Calculated properties

- wurtzite ZnO doped with 50% Ca on the cation sites, unstressed, disorder represented by a single Zn24Ca24O48 quasirandom cell: LDA (remark: the same calculation in r2SCAN+rVV10 missed its lab check) optical permittivity perpendicular to c 3.94, optical permittivity along c 3.97
- wurtzite AlN with Ca on 25% of the cation sites and Sn on 25% of the cation sites, stress-free, one quasi-random Al24Ca12Sn12N48 cell: r2SCAN (remark: the same calculation in r2SCAN+rVV10 missed its lab check) optical permittivity perpendicular to c 5.31, optical permittivity along c 5.52
- calcium- and germanium-codoped wurtzite GaN, with 4.17% and 4.17% of cation sites occupied, respectively, unstressed, disorder represented by a single Ga44Ca2Ge2N48 quasirandom cell: PBEsol (remark: the same calculation in r2SCAN+rVV10 missed its lab check) optical permittivity perpendicular to c 5.92, optical permittivity along c 6.09
- lithium- and gallium-codoped wurtzite ZnO, with 16.7% and 16.7% of cation sites occupied, respectively, unstressed, disorder represented by a single Zn32Li8Ga8O48 quasirandom cell: r2SCAN (remark: the same calculation in r2SCAN+rVV10 missed its lab check) optical permittivity perpendicular to c 3.96, optical permittivity along c 4.05
- calcium- and germanium-codoped wurtzite GaN, with 12.5% and 12.5% of cation sites occupied, respectively, unstressed, disorder represented by a single Ga36Ca6Ge6N48 quasirandom cell: r²SCAN+rVV10 (remark: this method missed its lab check) optical permittivity perpendicular to c 5.59, optical permittivity along c 5.69
- calcium- and tin-codoped wurtzite GaN, with 4.17% and 4.17% of cation sites occupied, respectively, unstressed, disorder represented by a single Ga44Ca2Sn2N48 quasirandom cell: r²SCAN+rVV10 (remark: this method missed its lab check) optical permittivity perpendicular to c 5.53, optical permittivity along c 5.69
- wurtzite GaN doped with 4.17% Fe on the cation sites, unstressed, disorder represented by a single Ga46Fe2N48 quasirandom cell: HSE06 (remark: the same calculation in r2SCAN+rVV10 missed its lab check) optical permittivity perpendicular to c 5.20, optical permittivity along c 5.34
- AlN:As (wurtzite, 2.08% of anion sites substituted), no applied stress or strain, modeled with an Al48N47As cell: LDA (remark: the same calculation in r2SCAN+rVV10 missed its lab check) optical permittivity perpendicular to c 4.59, optical permittivity along c 4.84